First-principles data

| formula | symmetry | functional | remark | net spin moment [μB/atom] |
|---|---|---|---|---|
| AgAlTe₄Zn₂ | #82 | r2SCAN+rVV10 | - | 0.0 |
| ordered Sb₂Te₁.₅S₁.₅ | #8 | r2SCAN+rVV10 | - | 0.0 |
| CaSn(BO3)2 | R-3 | r2SCAN+rVV10 | - | 0.0 |
| K₄Se₄Zr | #137 | r2SCAN+rVV10 | - | 0.0 |
| O₇Sc₂Ti₂ | #12 | DFT (r2SCAN) | - | 0.0 |
| ScTe₅ | #63 | hybrid DFT (HSE06) | - | 0.0 |
| Ge₁₆Mg₃₁Na | #217 | DFT (r2SCAN) | - | 0.0 |
| Hg₈NiO₁₆Zn₇ | #12 | r2SCANh | the magnetic order is undecided | 0.1 |
| BiCuOSe | #129 | DFT (r2SCAN) | - | 0.0 |
| FO₅TiTlW | #46 | r2SCANh | - | 0.0 |
| AsInTe₃ | #14 | hybrid DFT (HSE06) | - | 0.0 |
| Ba₆CeO₈ | #225 | DFT (r2SCAN) | - | 0.0 |
| B₂GaInO₆ | #148 | DFT (r2SCAN) | - | 0.0 |
| Ag₁₄InLi | #139 | DFT (r2SCAN) | - | 0.0 |
| AlFeO₆Te | #163 | hybrid DFT (HSE06) | - | 0.0 |
| Hf₃InRu₄ | #166 | DFT (r2SCAN) | - | 0.0 |
| CeNb2N4 | Cmcm | DFT (r2SCAN) | the magnetic order is undecided | 0.1 |
| BiNaRh | #62 | DFT (r2SCAN) | - | 0.0 |
| C₄O₃Ti₈ | #12 | DFT (r2SCAN) | - | 0.0 |
| inverse spinel O₄SnZn₂ | #91 | HSEsol | - | 0.0 |
| B₈InPd₁₅ | #8 | DFT (r2SCAN) | - | 0.0 |
| AgO | #131 | DFT (r2SCAN) | - | 0.0 |
| BiNbO₆Ti | #1 | hybrid DFT (HSE06) | - | 0.0 |
| Ge₇NiSn₂₄Te₃₂ | #160 | r2SCAN+rVV10 | the magnetic order is undecided | 0.0 |
| Sr2GdOsO6 | C2/m | DFT (r2SCAN) | - | 0.0 |
| HgBeSi2N4 | I-4 | DFT (r2SCAN) | - | 0.0 |
| ZrNi4Ir | F-43m | DFT (r2SCAN) | - | 0.3 |
| ordered Ge₀.₅Si₀.₅O₂ | #82 | DFT (r2SCAN) | - | 0.0 |
| Na3Pd20P6 | Fm-3m | DFT (r2SCAN) | - | 0.0 |
| Pb2UTeO8 | P21/c | r2SCAN+rVV10 | - | 0.0 |
| B₂Ba₃O₁₂Ti₃ | #189 | DFT (r2SCAN) | - | 0.0 |
| InLuPt | #189 | DFT (r2SCAN) | - | 0.0 |